| Crystal | Symmetry | Functional | Result |
|---|---|---|---|
| HgPtF₆ | R3̄m, rhombohedral | HSE06 | computed band gap 3.86 eV |
| Sr₂InTaO₆ | R3, rhombohedral | r2SCAN | density 6.43 g/cm³; energy above competing phases 103 meV/atom; cohesive energy 5.97 eV/atom |